Calculations on the (0001) surface plane of hexagonal GeO₂ (slab thickness = 5.8 Å) with GGA-PBE yield a computed VBM–CBM gap of 1.9 eV. Measurements on bulk GeO2 (hexagonal, quartz type, P3121) find a band gap of 6.6 eV. Calculations on trigonal MgCdZnTe₃ (space group P3m1) with HSE06@PBE yield a computed VBM–CBM gap of 1.6 eV. With GGA-PBE, we obtain for monoclinic YScGaAl₃N₆ (space group C2) an average distance from Ga to its 6 nearest neighbors of 2.198 Å and an average distance from Y to its 6 nearest neighbors of 2.309 Å. With PW91, we obtain for the (110) surface plane of cubic W (space group Im3̄m) (slab thickness = 9.0 Å) (remark: doubtful: it includes the strain energy of another functional's geometry) a surface energy per unit area of 3.2 J m-2. Measurements on W (Im-3m) find a mean surface energy of 2.9 J/m² (crystal-vapour). Calculations on Hf substituting for Ti in Sr2TiNbO6 (space group P4/mmm) (1 in 4) with r²SCAN (remark: doubtful: the cell's symmetry or starting geometry may have kept it from a lower structure) yield an energy of substitution of -0.4 eV. With rVV10, we obtain for vanadium replacing molybdenum in orthorhombic WMoSSe₃ (space group Pmn2₁) (1 out of 4) (remark: doubtful) a cell spin magnetic moment of 0.234 μ_B and a highest spin moment of any atom of 0.115 μ_B. Calculations on wurtzite GaN (space group P6₃mc) with HSE06@PBE yield a computed largest spacing between adjacent energy levels near the Fermi level of 3.214 eV and a computed ε(lowest unoccupied) − ε(highest occupied) of 3.214 eV. As measured, it has a band gap of 3.4 eV (2H). Calculations on the (112̄0) surface plane of w-BN (space group P6₃mc) (slab thickness = 7.6 Å) with GGA-PBE yield an E_vac − E_VBM of 6.6 eV. Calculations on a sheet of WSSe (space group P-3m1) (3 layers) with RPBE (remark: doubtful) yield an electron affinity χ of 3.4 eV. With WC, we obtain for a sheet of WTiTe3Se (remark: doubtful) a vacuum work function of 5.1 eV. With AM05, we obtain for orthorhombic Cd₃ZnSe₄ (space group Amm2) a ΔEf of -0.5 eV/atom. Calculations on chalcopyrite GaAlP₂ with GGA-PBEsol yield a volume of 20 A^3/atom.